Computed values

## Al2MgO4 spinel (Fd-3m, cubic), P at an interstitial site (P(i))
DD-RSH-CAM results
remark: the guest may have taken a host atom's site; this charge state isn't settled
nearest-neighbour P–O distance, charge state +5: 1.53 Å
nearest-neighbour P–Al distance, charge state -3: 2.21 Å

## SnZn2O4 (P4122, tetragonal), P at an interstitial site (P(i))
DD-RSH-CAM results
remark: this charge state isn't settled
nearest-neighbour P–O distance, charge state +5: 1.52 Å
nearest-neighbour P–O distance, charge state +3: 1.56 Å
nearest-neighbour P–O distance, charge state +1: 1.57 Å